* bare Si(001)-(2×1) surface with rebonded SB steps, reaction AsH2C(CH3)3(g) → AsHC(CH3)3* + H* (dissociative adsorption) at the two atoms of the upper terrace's last dimer (bare Si and bare Si), 4.73 nm² cell: RPBE//r²SCAN+rVV10 (remark: r2SCAN+rVV10 missed its lab check on barriers; a bare dimer is flat rather than buckled in some state; the steps were kept buckled, though a level form with spins is lower in some methods) apparent barrier referenced to separated reactants -0.09 eV
* clean (0001) surface of ruthenium, reaction Hf(NMe2)4 → C8H23HfN4* + H* (by C-H scission; Hf(NMe2)4 = tetrakis(dimethylamido)hafnium) at a full inhibitor layer of acetic acid (bound by AcOH → C2H3O2* + ½ H2; 7.6 per nm²), less one molecule per cell,, 1.57 nm² cell: optB88-vdW//r²SCAN+rVV10 (remark: not checked against measurements; an unconfirmed saddle) transition-state energy referenced to the reactants at infinite separation 0.33 eV, activation energy from the adsorbed state 1.12 eV, change in transition-state energy due to the inhibitor (inhibited − uninhibited, most favorable site on each) 3.05 eV
* organosilicate glass (SiCOH) with two methyl groups to three Si (modelled as Si27C18O45H54), reaction Si-O + HCl → Si-Cl + H-O of one molecule with one Si-O bond, mean over 3 typical bonds: r²SCAN+rVV10 (remark: barely checked against measurements; the glass is a bond-switching model; probably about 0.2 eV too low, to judge by coupled cluster on molecules) transition state energy E_TS (referenced to the free gas and pristine glass) 1.26 eV, E_act with respect to the molecule's most favorable state next to the bond 1.66 eV
* amorphous Si3N4 with 4.3×10¹⁴ cm⁻² NH2 and 4.3×10¹⁴ cm⁻² NH, reaction [C2H3O2]* + Mo(CO)6 → [C2H3O2]Mo(CO)5* + CO at a full inhibitor layer of acetic acid (bound by AcOH + NH2* → C2H3O2* + NH3; 4.3 per nm²), 1.16 nm² cell: ωB97M-V//r²SCAN+rVV10 (remark: not checked against measurements; its edge-sharing tetrahedra may be unusually reactive; one patch of a glass that a learned potential made; the slab has a lower form) transition-state energy referenced to the reactants at infinite separation 0.66 eV, activation energy from the adsorbed state 1.34 eV, adsorbed-product state energy with respect to the isolated reactants 0.30 eV, reaction energy from the separated reactants to the separated products 0.01 eV
* amorphous Al2O3 with 7.2 OH per nm², reaction [C6H13S]* + MoO2Cl2 → Cl* + [C6H13S]MoO2Cl at a full inhibitor layer of hexanethiol (bound by HexSH + OH* → C6H13S* + H2O; 4.5 per nm²), 1.11 nm² cell: rev-vdW-DF2//r²SCAN+rVV10 (remark: not checked against measurements; from a constrained structure, not a true saddle; one patch of a glass that a learned potential made; the slab has a lower form) transition-state energy referenced to the reactants at infinite separation 0.01 eV, activation energy from the adsorbed state 0.31 eV
* amorphous HfO2 with 6.7 OH/nm², reaction [C6H13S]* + HfCl4 → Cl* + [C6H13S]HfCl3 at a full inhibitor layer of hexanethiol (bound by HexSH + OH* → C6H13S* + H2O; 4.2 per nm²), 1.19 nm² cell: rev-vdW-DF2//r²SCAN+rVV10 (remark: not checked against measurements; from a constrained structure, not a true saddle; one patch of a glass that a learned potential made; the top may be a constrained point on the way into the layer) transition-state energy referenced to the reactants at infinite separation 0.31 eV
* amorphous MoO3 slab with a surface OH density of 4.1 per nm², modeling the native oxide on molybdenum, reaction O-H* + HfCp(OMe)3 → O-Hf(C5H5)(OMe)2* + MeOH (HfCp(OMe)3 = (cyclopentadienyl)trimethoxohafnium), 1.46 nm² cell: HSE06-D3(BJ)//r²SCAN+rVV10 (remark: r2SCAN+rVV10 missed its lab check on barriers; from a constrained structure, not a true saddle; one patch of a glass that a learned potential made) transition-state energy referenced to the reactants at infinite separation -0.81 eV
* TiN(100) (clean surface), reaction [C2H3O2]* + Zr(NMe2)4 → NMe2* + [C2H3O2]Zr(NMe2)3* (Zr(NMe2)4 = tetrakis(dimethylamido)zirconium) at a full inhibitor layer of acetic acid (bound by AcOH → C2H3O2* + ½ H2; 5.6 per nm²), less one molecule per cell,, 1.78 nm² cell: optB88-vdW//r²SCAN+rVV10 (remark: not checked against measurements; the top may be a constrained point on the way into the layer) transition-state energy referenced to the reactants at infinite separation -0.68 eV
* clean (110) surface of molybdenum, reaction Ru(tmm)(CO)3 → Ru(tmm)(CO)2* + CO* (Ru(tmm)(CO)3 = tricarbonyl(trimethylenemethane)ruthenium) at a full inhibitor layer of butylphosphonic acid (bound by BuPO3H2 → PC4H10O3* + ½ H2; 5.9 per nm²), 1.54 nm² cell: optB88-vdW//r²SCAN+rVV10 (remark: not checked against measurements; a surface atom is drawn up, over an unknown barrier; from a constrained structure, not a true saddle; its electronic state is in doubt; the inhibitors move aside, over an unknown barrier) transition-state energy referenced to the reactants at infinite separation 9.82 eV, activation energy from the adsorbed state 10.26 eV, change in transition-state energy due to the inhibitor (inhibited − uninhibited, most favorable site on each) 14.32 eV
* hydrogenated a-SiC containing 42 atom % H (Si40C44H60 supercell), reaction Si-CH3 + NH3 → Si-NH2 + CH4 of one molecule with one Si-CH3 bond, at one 1.88 Å bond picked as typical, with the attacked Si bonded to 4 C, and the leaving C to 3 H and 1 Si at angles of 106°, 108° and 120° to the bond: r²SCAN on r²SCAN+rVV10 geometries (remark: barely checked against measurements; the glass is a bond-switching model; probably about 0.2 eV too low, to judge by coupled cluster on molecules) transition state energy E_TS (referenced to the free gas and pristine glass) 2.80 eV, E_act with respect to the molecule's most favorable state next to the bond 2.57 eV
* amorphous phase of Si2N2O, reaction Si-N + HBr → Si-Br + H-N of one molecule with one Si-N bond, lowest found in a search over such bonds: r²SCAN+rVV10 (remark: barely checked against measurements; a learned potential made the glass; probably about 0.2 eV too low, to judge by coupled cluster on molecules; the molecule may have easier ways to react; the attacked bond doesn't fully break) transition state energy E_TS (referenced to the free gas and pristine glass) 0.63 eV
* amorphous SiO2 with 4.1 OH/nm², reaction Ru(tmm)(CO)3 → Ru(tmm)(CO)2* + CO (Ru(tmm)(CO)3 = tricarbonyl(trimethylenemethane)ruthenium) at a full inhibitor layer of (3-aminopropyl)triethoxysilane (bound by APTES + H* → SiC7H18NO2* + C2H6O; 1.4 per nm²), 1.45 nm² cell: HSE06-D3(BJ)//r²SCAN+rVV10 (remark: not checked against measurements; from a constrained structure, not a true saddle; one patch of a glass that a learned potential made; the slab has a lower form) transition-state energy referenced to the reactants at infinite separation 1.66 eV, activation energy from the adsorbed state 2.30 eV, change in transition-state energy due to the inhibitor (inhibited − uninhibited, most favorable site on each) 0.72 eV
* clean (111) surface of copper, reaction HfCl4 → HfCl3* + Cl* at a full inhibitor layer of (dimethylamino)dimethyl(octyl)silane (bound by SiMe2(nOct)(NMe2) → SiC12H28N* + ½ H2; 1.3 per nm²), less one molecule per cell,, 1.48 nm² cell: optB88-vdW//r²SCAN+rVV10 (remark: not checked against measurements) transition-state energy referenced to the reactants at infinite separation -1.13 eV, activation energy from the adsorbed state 0.23 eV, change in transition-state energy due to the inhibitor (inhibited − uninhibited, most favorable site on each) -0.43 eV, adsorbed-product state energy with respect to the isolated reactants -1.14 eV
* a-SiCN:H (21 at.% H, Si46N32C26H28), reaction Si-N + H2O → Si-OH + H-N of one molecule with one Si-N bond, at one 1.79 Å bond picked for a low transition state and for a low product, with the attacked Si bonded to 1 H and 3 N, and the leaving N to 3 Si at angles of 89° and 120° to the bond: r²SCAN+rVV10 (remark: barely checked against measurements; the glass is a bond-switching model; this glass's gap and easiest reactions may be those of defects; probably about 0.2 eV too low, to judge by coupled cluster on molecules; the highest of 2 saddles) transition state energy E_TS (referenced to the free gas and pristine glass) 0.30 eV, E_act with respect to the molecule's most favorable state next to the bond 1.00 eV
* otherwise H-covered 4H-SiC(000-1) with bilayer steps, reaction SiHCl3(g) → SiHCl2* + Cl* (dissociative adsorption) at two neighbouring atoms of a step's edge (bare Si and bare Si), 2.62 nm² cell: RPBE//r²SCAN+rVV10 (remark: r2SCAN+rVV10 missed its lab check on barriers; a lower path may exist; a spin crossing wasn't calculated; a structure isn't fully relaxed; its electronic state is in doubt) apparent barrier referenced to separated reactants 0.53 eV
* bare W(110), reaction HfCp(NMe2)3 → Hf(NMe2)3* + C5H5* (HfCp(NMe2)3 = (cyclopentadienyl)tris(dimethylamido)hafnium), 1.13 nm² cell: optB88-vdW//r²SCAN+rVV10 (remark: r2SCAN+rVV10 missed its lab check on barriers; a higher saddle may lie on the way; crowded by its periodic images; the saddle may be that of another motion) transition-state energy referenced to the reactants at infinite separation -2.09 eV
* amorphous phase of AlN, reaction Al-N + NH3 → Al-NH2 + H-N of one molecule with one Al-N bond, mean over 2 typical bonds: rev-vdW-DF2 on r²SCAN+rVV10 geometries (remark: barely checked against measurements; a learned potential made the glass; probably about 0.2 eV too low, to judge by coupled cluster on molecules; the search is unsure in glasses with a metal; many such bonds gave no path; the molecule may have easier ways to react; at some sites the attacked bond doesn't fully break; at some sites it includes a lasting rearrangement of the glass) transition state energy E_TS (referenced to the free gas and pristine glass) 3.67 eV
* a-SiCN:H (39 at.% H, Si36N22C28H54), reaction Si-N + H2 → Si-H + H-N of one molecule with one Si-N bond, lowest found in a search over such bonds: r²SCAN on r²SCAN+rVV10 geometries (remark: barely checked against measurements; the glass is a bond-switching model; probably about 0.2 eV too low, to judge by coupled cluster on molecules; the attacked bond doesn't fully break) transition state energy E_TS (referenced to the free gas and pristine glass) 1.67 eV